crystal; symmetry; case; method; remark; result
Hf₂ZrPd₄Sb₄; I4̄2m; n-type carriers; HSE06 + spin-orbit coupling; -; "absolute Seebeck coefficient S(T = 300 K) at doping level N = 1e+18 cm⁻³ -483 μV/K; absolute Seebeck coefficient S(T = 300 K) at doping level N = 1e+19 cm⁻³ -297 μV/K; absolute Seebeck coefficient S(T = 300 K) at doping level N = 1e+20 cm⁻³ -164 μV/K; absolute Seebeck coefficient S(T = 300 K) at doping level N = 1e+21 cm⁻³ -62 μV/K"
alpha-Sr₂P₂O₇; -; n-type carriers; r²SCAN + spin-orbit coupling; -; "absolute Seebeck coefficient S(T = 300 K) at doping level N = 1e+18 cm⁻³ -409 μV/K; absolute Seebeck coefficient S(T = 300 K) at doping level N = 1e+19 cm⁻³ -218 μV/K; absolute Seebeck coefficient S(T = 300 K) at doping level N = 1e+20 cm⁻³ -72 μV/K"
BaAl₂Te₂Se₂; Cccm; hole-type charge carriers; HSE06 + spin-orbit coupling; -; "absolute Seebeck coefficient S(T = 300 K) at doping level N = 1e+18 cm⁻³ 512 μV/K; absolute Seebeck coefficient S(T = 300 K) at doping level N = 1e+19 cm⁻³ 316 μV/K; absolute Seebeck coefficient S(T = 300 K) at doping level N = 1e+20 cm⁻³ 138 μV/K; absolute Seebeck coefficient S(T = 300 K) at doping level N = 1e+21 cm⁻³ 30 μV/K"
V₂O₅; Fdd2; hole-type charge carriers; HSE06 + spin-orbit coupling; The holes are so heavy that they may hop rather than move in bands, which the calculation assumes; "absolute Seebeck coefficient S(T = 300 K) at doping level N = 1e+18 cm⁻³ 800 μV/K; absolute Seebeck coefficient S(T = 300 K) at doping level N = 1e+19 cm⁻³ 601 μV/K; absolute Seebeck coefficient S(T = 300 K) at doping level N = 1e+20 cm⁻³ 403 μV/K; absolute Seebeck coefficient S(T = 300 K) at doping level N = 1e+21 cm⁻³ 208 μV/K"
Ga2TeS4; I4/m; holes; HSE06 + spin-orbit coupling; -; "absolute Seebeck coefficient S(T = 300 K) at doping level N = 1e+18 cm⁻³ 551 μV/K; absolute Seebeck coefficient S(T = 300 K) at doping level N = 1e+19 cm⁻³ 354 μV/K; absolute Seebeck coefficient S(T = 300 K) at doping level N = 1e+20 cm⁻³ 170 μV/K; absolute Seebeck coefficient S(T = 300 K) at doping level N = 1e+21 cm⁻³ 60 μV/K"
Zn3BeS4; I-42m; electrons; HSE06 + spin-orbit coupling; -; "absolute Seebeck coefficient S(T = 300 K) at doping level N = 1e+18 cm⁻³ -311 μV/K; absolute Seebeck coefficient S(T = 300 K) at doping level N = 1e+19 cm⁻³ -134 μV/K; absolute Seebeck coefficient S(T = 300 K) at doping level N = 1e+20 cm⁻³ -49 μV/K"
NdAuGe; P63mc; electrons; r²SCAN + spin-orbit coupling; The undoped crystal's own electrons and holes change the coefficient by 10 μV/K or more up to 10²¹ per cm³ at 300 K, up to 10²¹ at 600 K and up to 10²¹ at 900 K, and the second set's often at heavier doping and lower temperature too. Those values hang on the overlap, and on giving electrons and holes the same relaxation time. r2SCAN can close a real gap; "absolute Seebeck coefficient S(T = 300 K) at doping level N = 1e+18 cm⁻³ -9 μV/K; absolute Seebeck coefficient S(T = 300 K) at doping level N = 1e+19 cm⁻³ -9 μV/K; absolute Seebeck coefficient S(T = 300 K) at doping level N = 1e+20 cm⁻³ -10 μV/K; absolute Seebeck coefficient S(T = 300 K) at doping level N = 1e+21 cm⁻³ -13 μV/K"
ordered CdSn₀.₅Ge₀.₅P₂; I4̄; hole-type charge carriers; r²SCAN + spin-orbit coupling; The undoped crystal's own electrons and holes change the coefficient by 10 μV/K or more up to 10¹⁸ per cm³ at 900 K, and the second set's often at heavier doping and lower temperature too. Those values hang on the gap, and on giving electrons and holes the same relaxation time. r2SCAN usually makes a gap too narrow. HSE06 gives these bands a gap of 1.44 eV; "absolute Seebeck coefficient S(T = 300 K) at doping level N = 1e+18 cm⁻³ 447 μV/K; absolute Seebeck coefficient S(T = 300 K) at doping level N = 1e+19 cm⁻³ 269 μV/K; absolute Seebeck coefficient S(T = 300 K) at doping level N = 1e+20 cm⁻³ 137 μV/K; absolute Seebeck coefficient S(T = 300 K) at doping level N = 1e+21 cm⁻³ 51 μV/K"
RbReO₄; I4₁/a; n-type carriers; HSE06 + spin-orbit coupling; -; "absolute Seebeck coefficient S(T = 300 K) at doping level N = 1e+18 cm⁻³ -625 μV/K; absolute Seebeck coefficient S(T = 300 K) at doping level N = 1e+19 cm⁻³ -427 μV/K; absolute Seebeck coefficient S(T = 300 K) at doping level N = 1e+20 cm⁻³ -235 μV/K; absolute Seebeck coefficient S(T = 300 K) at doping level N = 1e+21 cm⁻³ -87 μV/K"
YRhGe₂; Immm; hole-type charge carriers; r²SCAN + spin-orbit coupling; The undoped crystal's own electrons and holes change the coefficient by 10 μV/K or more up to 10²¹ per cm³ at 300 K, up to 10²¹ at 600 K and up to 10²¹ at 900 K, and the second set's often at heavier doping and lower temperature too. Those values, of which some even have their sign reversed, hang on the overlap, and on giving electrons and holes the same relaxation time; "absolute Seebeck coefficient S(T = 300 K) at doping level N = 1e+18 cm⁻³ -3 μV/K; absolute Seebeck coefficient S(T = 300 K) at doping level N = 1e+19 cm⁻³ -3 μV/K; absolute Seebeck coefficient S(T = 300 K) at doping level N = 1e+20 cm⁻³ -3 μV/K; absolute Seebeck coefficient S(T = 300 K) at doping level N = 1e+21 cm⁻³ -1 μV/K"
MoTe₂; P6̄m2; hole-type charge carriers; r²SCAN + spin-orbit coupling; The undoped crystal's own electrons and holes change the coefficient by 10 μV/K or more up to 10¹⁹ per cm³ at 900 K, and the second set's often at heavier doping and lower temperature too. Those values hang on the gap, and on giving electrons and holes the same relaxation time. r2SCAN usually makes a gap too narrow. HSE06 gives these bands a gap of 1.17 eV; "absolute Seebeck coefficient S(T = 300 K) at doping level N = 1e+18 cm⁻³ 582 μV/K; absolute Seebeck coefficient S(T = 300 K) at doping level N = 1e+19 cm⁻³ 385 μV/K; absolute Seebeck coefficient S(T = 300 K) at doping level N = 1e+20 cm⁻³ 200 μV/K; absolute Seebeck coefficient S(T = 300 K) at doping level N = 1e+21 cm⁻³ 65 μV/K"
MgZnSe2; P3m1; holes; r²SCAN + spin-orbit coupling; -; "absolute Seebeck coefficient S(T = 300 K) at doping level N = 1e+18 cm⁻³ 515 μV/K; absolute Seebeck coefficient S(T = 300 K) at doping level N = 1e+19 cm⁻³ 323 μV/K; absolute Seebeck coefficient S(T = 300 K) at doping level N = 1e+20 cm⁻³ 163 μV/K; absolute Seebeck coefficient S(T = 300 K) at doping level N = 1e+21 cm⁻³ 49 μV/K"
P2O5; Fdd2; holes; r²SCAN + spin-orbit coupling; The holes are so heavy that they may hop rather than move in bands, which the calculation assumes; "absolute Seebeck coefficient S(T = 300 K) at doping level N = 1e+18 cm⁻³ 772 μV/K; absolute Seebeck coefficient S(T = 300 K) at doping level N = 1e+19 cm⁻³ 574 μV/K; absolute Seebeck coefficient S(T = 300 K) at doping level N = 1e+20 cm⁻³ 377 μV/K; absolute Seebeck coefficient S(T = 300 K) at doping level N = 1e+21 cm⁻³ 191 μV/K"
K₆MgO₄; P6₃mc; n-type carriers; r²SCAN + spin-orbit coupling; -; "absolute Seebeck coefficient S(T = 300 K) at doping level N = 1e+18 cm⁻³ -421 μV/K; absolute Seebeck coefficient S(T = 300 K) at doping level N = 1e+19 cm⁻³ -230 μV/K; absolute Seebeck coefficient S(T = 300 K) at doping level N = 1e+20 cm⁻³ -79 μV/K; absolute Seebeck coefficient S(T = 300 K) at doping level N = 1e+21 cm⁻³ -16 μV/K"
tetragonal perovskite PbTiO₃; -; hole-type charge carriers; r²SCAN + spin-orbit coupling; -; "absolute Seebeck coefficient S(T = 300 K) at doping level N = 1e+18 cm⁻³ 492 μV/K; absolute Seebeck coefficient S(T = 300 K) at doping level N = 1e+19 cm⁻³ 296 μV/K; absolute Seebeck coefficient S(T = 300 K) at doping level N = 1e+20 cm⁻³ 120 μV/K; absolute Seebeck coefficient S(T = 300 K) at doping level N = 1e+21 cm⁻³ 31 μV/K"
Al₈C₃N₄; R3̄m; n-type carriers; r²SCAN + spin-orbit coupling; The undoped crystal's own electrons and holes change the coefficient by 10 μV/K or more up to 10²¹ per cm³ at 300 K, up to 10²¹ at 600 K and up to 10²¹ at 900 K, and the second set's often at heavier doping and lower temperature too. Those values hang on the overlap, and on giving electrons and holes the same relaxation time. r2SCAN can close a real gap. HSE06 gives these bands no gap; "absolute Seebeck coefficient S(T = 300 K) at doping level N = 1e+18 cm⁻³ 0 μV/K; absolute Seebeck coefficient S(T = 300 K) at doping level N = 1e+19 cm⁻³ 0 μV/K; absolute Seebeck coefficient S(T = 300 K) at doping level N = 1e+20 cm⁻³ 0 μV/K; absolute Seebeck coefficient S(T = 300 K) at doping level N = 1e+21 cm⁻³ 0 μV/K"